Calculated properties

r2SCAN meta-GGA predicts that ZrGe₂O₆ (space group P4₂/mnm) (temperature: 600) has a κL,c(600 K) from DFT (r2SCAN) + phonon BTE of 5.83 W m⁻¹ K⁻¹.
r2SCAN meta-GGA predicts that normal spinel magnesium aluminate (temperature: 600) has a κL,c(600 K) from DFT (r2SCAN) + phonon BTE of 15.42 W m⁻¹ K⁻¹.
r2SCAN meta-GGA predicts that ilmenite-type magnesium metagermanate (space group R3̄) (temperature: 600) has a κL,c(600 K) from DFT (r2SCAN) + phonon BTE of 6.63 W m⁻¹ K⁻¹.